With r²SCAN molecular dynamics, we obtain for the recoil ejection of GeCl from the surface of chlorine-terminated Si0.5Ge0.5 (100) in the 2×1 reconstruction with singly capped dimer atoms (kick along the outward normal to the group GeCl as a whole, which has 2 Ge-Ge and 1 Ge-Si bonds to the surface and whose Ge lies 2.05 Å below the highest atom, 1.22 nm² cell at 0 K, one trajectory after a recoil of 7.011 eV) a kinetic energy of GeCl along the surface normal at t = 15.48 fs of 6.16 eV, a kinetic energy of GeCl along the surface normal at t = 31.81 fs of 4.41 eV, a kinetic energy of GeCl along the surface normal at t = 50.45 fs of 2.99 eV, a kinetic energy of GeCl along the surface normal at t = 76.58 fs of 2.16 eV, a kinetic energy of GeCl along the surface normal at t = 100.43 fs of 1.71 eV and a kinetic energy of GeCl along the surface normal at t = 132.23 fs of 1.22 eV.